Simulation summary

Formula; Space group; System; Functional; Remark; Result
HfAuAl; P-62m; -; r2SCAN; -; volume per atom 18 Å^3/atom
ZrGeO4; I4_1/a; +1.5% biaxial strain in the (001) plane, other dimensions held; r2SCAN; -; wavenumber of the lowest-lying optical phonon at the Brillouin zone centre (negative if imaginary) 168.4 cm⁻¹
HfTiMoAg; P4mm; -; LDA; -; "DOS within ~0.2 eV of EF 0.836 states/eV per atom; Fermi velocity averaged over the Fermi surface 3.633 10⁵ m/s"
ordered Ba0.25Sr0.5Ca0.25O; Cmmm; -; r2SCAN; -; "wavenumber of the lowest-lying optical phonon at the Brillouin zone centre (negative if imaginary) 83.12 cm⁻¹; mean high-frequency relative permittivity 3.671; long-wavelength index of refraction (isotropic average) 1.916"
HfSnS2Se2; Cm; -; r2SCAN+rVV10; doubtful: it includes the strain energy of another functional's geometry; ΔHf -1.1 eV per atom
Si2Te; Cmcm; at 8 GPa; optB88-vdW; -; volume per atom 23 Å^3/atom
GaWO4F; P4/nmm; -; PBEsol; -; elastic Debye temperature θD 391.1 K
YNiHgGe2; I-4m2; +2.25% biaxial strain in the (001) plane; WC; -; "DOS within ~0.2 eV of EF 0.291 states/eV per atom; strain energy per atom 7.413 meV per atom; mean in-plane normal stress in the tension-positive convention 2.715 GPa"